DFT results

Li$_{3}$Ag$_{3}$Sn$_{2}$ in Pmm2, Sb at the Sn position (SbSn) (site 1 of 2), substituted fraction x = 1/8 | DFT (PBE) | DOS near E$_{F}$ (about ±0.4 eV): 0.266 states/eV per atom
δ′-Ti$_{2}$N in I4$_{1}$/amd, C at the N position (CN), 25% C doping | DFT (LDA) | DOS near E$_{F}$ (about ±0.4 eV): 0.524 states/eV per atom
L12 Pt$_{3}$Cd | optB88-vdW | DOS near E$_{F}$ (about ±0.4 eV): 0.811 states/eV per atom
MoReSn$_{2}$S$_{8}$ in Pmm2, neutral native S interstitial (S$_{\mathrm{i}}$), 24-site supercell | rev-vdW-DF2 | DOS near E$_{F}$ (about ±0.4 eV): 0.333 states/eV per atom
ScTi$_{2}$Ru$_{3}$ in P-3m1 | DFT (PBE) | DOS near E$_{F}$ (about ±0.4 eV): 0.375 states/eV per atom
Fe2PtNi in P2/m, Al substituting for Fe (next to 6 Fe, 4 Ni and 2 Pt), 1 in 16 | DFT (PBE) | DOS near E$_{F}$ (about ±0.4 eV): 0.981 states/eV per atom | degree of spin polarisation around E$_{F}$: -52.50 % | total spin magnetic moment of the cell: 47.92 Bohr magnetons | largest on-site spin moment: 2.850 Bohr magnetons
Hg2STe in R3m, As substituting for Te, 1 in 7 | DFT (LDA) | DOS near E$_{F}$ (about ±0.4 eV): 0.191 states/eV per atom
Cd$_{3}$SnS$_{4}$ in Cmmm, As at the S position (AsS) (next to 4 Cd and 2 Sn), 12.5% As doping | DFT (PBEsol) (remark: doubtful: the average over energy may be far from the value at the Fermi level itself, and can even change the other way) | DOS near E$_{F}$ (about ±0.4 eV): 0.178 states/eV per atom
W$_{5}$Ge$_{3}$ in P6$_{3}$/mcm | DFT (PBEsol) | DOS near E$_{F}$ (about ±0.4 eV): 0.697 states/eV per atom
ScCoRh in Imma | DFT (LDA) | DOS near E$_{F}$ (about ±0.4 eV): 1.126 states/eV per atom | degree of spin polarisation around E$_{F}$: -10.19 % | largest on-site spin moment: 0.252 Bohr magnetons
Zr$_{6}$FeTe$_{2}$ in P31m | DFT (PBEsol) | DOS near E$_{F}$ (about ±0.4 eV): 0.851 states/eV per atom
WC-type MoN in P-6m2 | DFT (r2SCAN) | DOS near E$_{F}$ (about ±0.4 eV): 0.541 states/eV per atom
Pt2STe3 in P3m1 | r²SCAN+rVV10 | DOS near E$_{F}$ (about ±0.4 eV): 0.325 states/eV per atom
face-centered cubic Ir, neutral vacancy (VIr), 36-site supercell | AM05 | DOS near E$_{F}$ (about ±0.4 eV): 1.007 states/eV per atom
MoSiC$_{2}$ in P6$_{3}$mc, neutral interstitial Cu (Cu$_{\mathrm{i}}$), 32-site supercell | DFT (PBE) | DOS near E$_{F}$ (about ±0.4 eV): 0.428 states/eV per atom
Zr4C3N in Pm-3m, neutral C-on-N antisite, 32-atom cell | DFT (PBEsol) | DOS near E$_{F}$ (about ±0.4 eV): 0.204 states/eV per atom
RuMo$_{3}$Si$_{8}$ in Cmmm, neutral Mo vacancy (VMo) (site 1 of 2), 24-site supercell | DFT (r2SCAN) | DOS near E$_{F}$ (about ±0.4 eV): 0.338 states/eV per atom
ScNi4N5 in P4/mmm | DFT (PBE) | DOS near E$_{F}$ (about ±0.4 eV): 0.955 states/eV per atom | degree of spin polarisation around E$_{F}$: 0.93 % | largest on-site spin moment: 0.148 Bohr magnetons
WVS4 in Amm2, neutral antisite vanadium on the tungsten sublattice, under -3% of biaxial strain in the (10-10) plane, 24-atom cell | DFT (LDA) | DOS near E$_{F}$ (about ±0.4 eV): 0.503 states/eV per atom | degree of spin polarisation around E$_{F}$: -1.27 % | total spin magnetic moment of the cell: 0.323 Bohr magnetons | largest on-site spin moment: 0.074 Bohr magnetons
SrCuP in P6$_{3}$/mmc, Ge at the P position (GeP), substituted fraction x = 1/8 | PW91 | DOS near E$_{F}$ (about ±0.4 eV): 0.165 states/eV per atom
Hf3ZrN4 in Pmmm, C substituting for N (site 1 of 3), 25% C | DFT (PBEsol) | DOS near E$_{F}$ (about ±0.4 eV): 0.276 states/eV per atom
Ti$_{3}$AlC in Pm-3m, Hf at the Ti position (HfTi), substituted fraction x = 1/24 | DFT (PBE) | DOS near E$_{F}$ (about ±0.4 eV): 0.638 states/eV per atom
NbSe$_{2}$ in P6$_{3}$/mmc, neutral Nb vacancy (VNb), 24-site supercell | revTPSS | DOS near E$_{F}$ (about ±0.4 eV): 0.584 states/eV per atom
SrCa$_{5}$ in C2/m, La at the Sr position (LaSr), substituted fraction x = 1/6 | DFT (PBE) | DOS near E$_{F}$ (about ±0.4 eV): 1.270 states/eV per atom